Computed values

When a neutral Hf vacancy (next to 1 Cu and 7 Zn) in Hf6CuZn5 in C2/m (24-atom cell) is calculated with v2-sregTM, the density of states within about 0.4 eV of the Fermi level is 0.833 states/eV per atom.
We ran DFT-PBEsol on a Ge-on-As substitution in In4NPAs2 in P-42m, tetragonal (1 in 8) and found that its density of states within about 0.4 eV of the Fermi level is 0.193 states/eV per atom.
We ran DFT-HSE06 on a neutral Nb vacancy (next to 3 C and 3 N) in HfNbCN in P3m1 (32-atom cell) and found that its density of states within about 0.4 eV of the Fermi level is 0.258 states/eV per atom.
When TaVMn2Ir2Al2 in P-4m2, tetragonal is calculated with MS-PBEl, the density of states within about 0.4 eV of the Fermi level is 0.142 states/eV per atom.
We ran DFT-HSE06 on Au substituting for Cu (4-fold site) in Cu3InO6 in C2/m (1 in 9) and found that its density of states within about 0.4 eV of the Fermi level is 0.003 states/eV per atom, its net spin moment of the cell is 12 μB and its largest spin moment on one atom is 1.081 μB.
When a neutral S vacancy (site 6 of 6) in TaMoS3Te in Pm, monoclinic (24-atom cell) is calculated with r2SCAN+rVV10, the density of states within about 0.4 eV of the Fermi level is 0.316 states/eV per atom.
When F substituting for N in θ-TaN in P-6m2 (1 in 18) is calculated with DFT-PBEsol, the density of states within about 0.4 eV of the Fermi level is 0.153 states/eV per atom.
When Re substituting for Pd (site 1 of 2) in D022 TaPd3 in I4/mmm (1 in 27) is calculated with DFT-HSE06, the density of states within about 0.4 eV of the Fermi level is 0.325 states/eV per atom.